DFT results

Ge2SiSe6 (C2/c, #15) / r2SCAN+rVV10 / density: 4.48 g/cm^3 / decomposition energy (negative if stable): 51 meV atom⁻¹ / atomisation energy per atom: 3.56 eV/atom
(101) FePt2 surface (I4/mmm, #139) / r2SCAN / surface energy γ: 2.10 J/m^2
(010) Tl2Cu2ZrTe4 surface (C222, #21), different surface termination / r2SCAN+rVV10 (remark: may be polar) / surface energy γ: 0.55 J/m^2
Zr4BN3 (Pm-3m) / PBEsol / modulus of rigidity: 158 GPa / Young modulus: 390 GPa
HgZrS2 (P-1), (100) surface, another cut / r2SCAN+rVV10 / surface energy γ: 0.27 J/m^2
(0001) HgP surface (R-3m, #166) / HSE06, as a correction to r2SCAN+rVV10 / ionization energy (HSE06): 4.84 eV / HSE06 electron affinity of the most stable surface: 4.52 eV
platinum disulphide (P-3m1, #164), interstitial nickel / r2SCAN+rVV10, against HSE06's band edges (remark: relaxed again to a c axis 8% longer than its try's) / donor level below the CBM: 0.58 eV / deepest defect transition level, from the nearer of the VBM and CBM: 0.58 eV
Pb7MgTi8O24 (Pm-3m, #221) / HSE06 / ΔEf: -2.37 eV/atom
KCuSc2Se4 (Cmcm, #63) / HSE06 / calculated minimum direct band gap: 1.70 eV / bandgap calculated with spin–orbit coupling (SOC): 1.36 eV
CrB-type PrNi / r2SCAN / transport spin polarisation Pt (negative for minority spin): 0.00 % / lowest intraband plasma frequency over all polarization directions: 3.08 eV / largest principal value of the plasma frequency tensor: 5.12 eV / electron mean free path–resistivity product λρ_0: 12.5 10⁻¹⁶ Ω m² / minimum ρλ over the transport axes: 9.0 10⁻¹⁶ Ω m² / resistivity times electron mean free path along the axis where the product is largest: 22.6 10⁻¹⁶ Ω m²
BaPbTi2O6 (Amm2, #38) / r2SCAN / high-frequency dielectric constant ε∞ (r2SCAN): 5.65
Mg2CdZnS4 (Pmn21, #31) / HSE06 / calculated minimum direct band gap: 3.55 eV / bandgap calculated with spin–orbit coupling (SOC): 3.52 eV
LiCuTa2O6 (R3, #146) / r2SCAN / density: 8.14 g/cm^3 / decomposition energy (negative if stable): 52 meV atom⁻¹ / atomisation energy per atom: 6.43 eV/atom
NiSi35C36 (P3m1, #156) / r2SCAN / calculated E_gap: 0.00 eV
(11-2) Cu2MoBr6 surface (C2/m, #12) / r2SCAN+rVV10 (remark: perhaps lowered by a distortion) / surface energy γ: 0.20 J/m^2
IrZn3 (Pm-3m) / r2SCAN / K0: 166 GPa
beta-dialuminium titanium pentaoxide, interstitial hydrogen / the study of a defect in HSE06 (with r2SCAN's lattice and size correction) / HSE06 defect acceptor level above the VBM: 4.65 eV / HSE06 energy separation between the deepest defect level and the nearest band edge: 1.26 eV / interstitial H donor level below the CBM (HSE06): 1.26 eV / HSE06 formation energy of H_i⁺ at the VBM (H2 gas reference): -2.16 eV
(121) Ca8Ti7GeO24 surface (I4/m, #87) / r2SCAN / surface energy γ: 1.25 J/m^2
ZnSnAs2 (P-4m2) / r2SCAN+rVV10 / K0: 66 GPa
Sc3AsN (Cmcm, #63) / r2SCAN / net spin moment: 0.00 Bohr magnetons per atom
Sr3Ta2O8 (C2/c, #15) / r2SCAN / density: 6.29 g/cm^3 / decomposition energy (negative if stable): 68 meV atom⁻¹ / atomisation energy per atom: 6.63 eV/atom
NdNb2O6F (Imma) / G₀W₀@r2SCAN, before the exciton (remark: 4f levels left out) / calculated G0W0 band gap without excitonic effects: 4.15 eV
Ti3CSe (Cmcm, #63) / PBEsol / net spin moment: 0.00 Bohr magnetons per atom
(2-10) Ga5SnSb3Te surface (P1, #1) / r2SCAN+rVV10 / surface energy γ: 0.68 J/m^2
Sc2MgRh4Ge3 (P-4m2) / r2SCAN / ΔEf: -0.74 eV/atom
Au3InGa2Se6 (I-4, #82) / HSE06+D3 / ΔEf: -0.35 eV/atom
Zr7Pd3 (P4/mmm, #123) / r2SCAN / ΔEf: -0.43 eV/atom
Ga7MoSi8O28 (P1, #1) / r2SCAN (remark: the magnetic order is undecided) / largest site-resolved magnetic moment: 1.53 μB / magnetization: 0.07 T / min(E_non-FM) − EFM: 0.0 meV per magnetic atom
Hf5Ge4 (Pnma, #62), interstitial nitrogen / r2SCAN / binding energy (BE) of one additional N atom: 0.51 eV / volume occupied by a single inserted N atom: 8.6 Å3 / change in total magnetic moment of the cell on adding one N atom: 0.00 μB
Ag7Cd4ZnSi4S16 (P1, #1) / r2SCANh / average volume per atom: 22.2 Å^3/atom
(100) Hg3ZnS4 surface (P-43m, #215) / r2SCAN+rVV10 (remark: may be polar) / surface energy γ: 1.56 J/m^2
ThTiGe3 (P63/mmc) / r2SCAN / modulus of rigidity: 70 GPa / Young modulus: 174 GPa